DFT (r2SCAN) run on Y4CTe2 in No. 12 finished: calculated band gap = 0.00 eV
hybrid DFT (HSE06) run on Y3Ag2In intermetallic in No. 123 finished: calculated band gap = 0.00 eV
hybrid DFT (HSE06) run on CaSrZnBi2 intermetallic in No. 36 finished: calculated band gap = 0.28 eV
HISS run on TiIn3 intermetallic in No. 139, (100) slab, 6.2 Å thick film finished: calculated band gap = 0.00 eV